Computed values

* MoO2Cl2 + HCHO → Mo(HCOO)(OH)Cl2 (addition, gas phase): CCSD(T)//ωB97X-D3(BJ) (remark: not checked against measurements; its basis overbinds saddles with such heavy atoms, so the barrier is probably too low) transition-state enthalpy at 298 K (relative to the separated reactants, triplet path, step 2 of 2) 276.2 kJ/mol
* gas-phase reaction RuCp2 + Si(OH)3(Si(OH)3) → Ru(Si(OH)3)Cp + Si(OH)3(cyclo[CHCHCHCHCH]), second reactant: a molecular model of an oxygen vacancy, which is an Si-Si bond; surface modeled: silica: PBE0-D3(BJ)//ωB97X-D3(BJ) (remark: not checked against measurements) transition-state enthalpy at 298 K (relative to the separated reactants, singlet path, step 2 of 2) 129.0 kJ/mol
* the gas-phase oxidative addition Ni(CO)3 + HI → NiHI(CO)3: CCSD(T)//ωB97X-D3(BJ) (remark: the same calculation in ωB97M-V missed its lab check on activation energies; one step's saddle wasn't found in DFT; its basis overbinds saddles with such heavy atoms, so the barrier is probably too low) transition-state enthalpy at 298 K (relative to the separated reactants, singlet path, step 2 of 2) -5.9 kJ/mol
* gas-phase ligand exchange Ru(EtCp)2 + AlH3 → RuH(EtCp) + AlH2(EtCp): PW6B95-D3(BJ)//ωB97X-D3(BJ) (remark: not checked against measurements) transition-state enthalpy at 298 K (relative to the separated reactants, singlet path, step 1 of 2) 54.8 kJ/mol
* the gas-phase addition MoO2Cl2 + BH3 → MoH(O)(BH2O)Cl2: CCSD(T)//ωB97X-D3(BJ) (remark: not checked against measurements; its basis overbinds saddles with such heavy atoms, so the barrier is probably too low) transition-state enthalpy at 298 K (relative to the separated reactants, singlet path, step 2 of 2) -41.5 kJ/mol
* gas-phase ligand exchange Pt(acac)2 + Al(CH3)3 → Pt(acac)(CH3) + Al(acac)(CH3)2, acac: acetylacetonate: PBE0-D3(BJ)//ωB97X-D3(BJ) (remark: not checked against measurements; DFT didn't confirm the whole path; part of the path wasn't followed, so the barrier may be higher) transition-state enthalpy at 298 K (relative to the separated reactants, singlet path) -15.7 kJ/mol
* gas-phase oxidative addition Mo(CH2CHCH2)Cp(CO) + SiH2Cl2 → MoH(CH2CHCH2)(SiHCl2)Cp(CO): PW6B95-D3(BJ)//ωB97X-D3(BJ) (remark: the same calculation in ωB97M-V missed its lab check on activation energies) transition-state enthalpy at 298 K (relative to the separated reactants, singlet path, step 2 of 2) -1.5 kJ/mol
* the gas-phase oxidative addition MoCp(CO)(NO) + H2 → MoH2Cp(CO)(NO): r2SCAN-D4//ωB97X-D3(BJ) (ωB97X-V for some structures) (remark: the same calculation in ωB97M-V missed its lab check on activation energies) transition-state enthalpy at 298 K (relative to the separated reactants, quintet path, step 2 of 2) 194.4 kJ/mol
* gas-phase oxidative addition Ru(Me-amd)2(CO) + HCl → RuH(Me-amd)2Cl(CO), Me-amd: N,N'-dimethylacetamidinate: PW6B95-D3(BJ)//ωB97X-D3(BJ) (remark: the same calculation in ωB97M-V missed its lab check on activation energies; part of the path wasn't followed, so the barrier may be higher; one step's saddle wasn't found in DFT) transition-state enthalpy at 298 K (relative to the separated reactants, singlet path, step 1 of 2) -15.8 kJ/mol
* ligand-exchange pathway from RhCl(CO)2 + Si2H6 to RhH(CO)2 + SiH3SiH2Cl in the gas phase: PBE0-D3(BJ)//ωB97X-D3(BJ) (remark: not checked against measurements; one step's saddle wasn't found in DFT) transition-state enthalpy at 298 K (relative to the separated reactants, singlet path, step 2 of 2) -59.4 kJ/mol
* gas-phase ligand exchange Ru(CH3)Cp(CO)2 + AlH3 → RuH(CH3)(CO)2 + AlH2Cp: r2SCAN-D4//ωB97X-D3(BJ) (remark: not checked against measurements) transition-state enthalpy at 298 K (relative to the separated reactants, singlet path, step 2 of 2) -22.9 kJ/mol
* protonolysis reaction TaBr5(g) + N2H4(g) → Ta(NH2NH)Br4(g) + HBr(g): ωB97M-V//ωB97X-D3(BJ) (remark: this method missed its lab check on activation energies) transition-state enthalpy at 298 K (relative to the separated reactants, singlet path, step 1 of 2) -30.6 kJ/mol